{"formula": "ZrSnSe4", "sg": "C2/m", "xc": "DFT (LDA)", "V/N [Å^3/atom]": 24.5}
{"formula": "BiSb3S3Te3", "case": "Sb-site Sn (site 2 of 3) in a sheet, 1/6 substitution", "xc": "DFT-PBEsol", "remark": "doubtful", "theoretical max. energy gap near EF [eV]": 0.259}